First-principles data

formula & space group & case & method & remark & result \\
\hline
Bi$_2$SbTe$_3$ & P$\bar{3}$m1, #164 & -2.4% (0001) biaxial strain & DFT-LDA & doubtful & average DOS within approximately ±0.2 eV of the Fermi level 0.764 states/eV per atom \\
LaAlH$_6$ & R$\bar{3}$m, #166 & +0.5% (0001) biaxial strain & hybrid DFT (HSE06) & - & computed band-gap energy 3.40 eV \\